At the r²SCAN level, CeFe4B4 [P42/n] shows a mass per unit volume of 7.10 g/cm3.
According to r2SCAN+rVV10, C8H6S2 [P21/c] has an average atomic basin volume of carbon from Bader analysis of 11.5 Å^3, an average atomic basin volume of hydrogen from Bader analysis of 6.5 Å^3 and an average atomic basin volume of sulfur from Bader analysis of 25.9 Å^3.